First-principles data

We ran r2SCAN on the (201) face of Fe4HfP2 (P4_2/mnm) and found that its work function φ is 4.31 eV.
When the (10-11) surface of Fe2CoSb3 (P63/mmc) is calculated with r2SCAN, the work function φ is 4.36 eV.
When the (10-2) face of MgSi (P2_1/m) is calculated with r2SCAN, the work function φ is 3.06 eV.
We ran r²SCAN+rVV10 on the (001) surface of ScZr2NbFe8 (P-4m2) and found that its work function φ is 3.66 eV.